First-principles data

TiZrHfSe6 (No. 8)
functional: MACE-MPA-0 (machine-learned potential)
remark: doubtful: it includes the strain energy of another functional's geometry
mixing enthalpy with respect to C2/m Zr2TiSe6 and C2/m Hf2TiSe6: -0.049 meV per atom

Al3AgTi (No. 160), neutral titanium antisite on the aluminum site (Ti_{Al}) (next to 9 Al and 3 Ti), 35-atom simulation cell, with respect to the elemental phases
functional: r2SCAN
ΔEf: -0.47 eV

Ga3NiMg2(0 1 0) (No. 63), 4.2 Å thin film
functional: PBEsol
remark: doubtful
electronic density of states near the Fermi level (within about 0.2 eV): 0.561 states/eV per atom

NiAlS2 (I-42d)
functional: r2SCAN
formation energy from the elements: -0.87 eV/atom

AgCo5Ti4(1 1 0) (No. 123), 8.4 Å thin film
functional: r2SCAN
surface energy per unit area: 1.96 J m⁻²

AlCu5(10-10) (No. 189), 11.5 Å thin film
functional: r2SCAN
electron work function: 4.44 eV

In2IrBa(11-20) (No. 160), 9.3 Å thin film
functional: LDA
remark: doubtful: it includes the strain energy of another functional's geometry
surface energy per unit area: 0.99 J m⁻²

Sc5SiTe4 (No. 87), germanium replacing silicon (Ge_{Si}), 1 out of 4
functional: MGGAC
electronic density of states near the Fermi level (within about 0.4 eV): 0.518 states/eV per atom

ordered W0.25Mo0.75P1.5Sb0.5 (No. 8)
functional: GAM
calculated bandgap energy: 0.00 eV

Al6CuNiPt2 (No. 156), neutral platinum interstitial (Pt_{i}), supercell size: 30 atoms
functional: HLE17
electronic density of states near the Fermi level (within about 0.4 eV): 0.218 states/eV per atom

Ir2SrSi2(1 0 0) (No. 129), 8.3 Å thin film
functional: HSE06
electron work function: 3.66 eV

Ni3Pt3Co (No. 44)
functional: PBEsol+DMFT
maximum PM-phase persistent d-shell moment: 1.482 μB
largest unscreened (instantaneous) d-shell local moment: 1.865 μB
quasiparticle mass enhancement: 2.536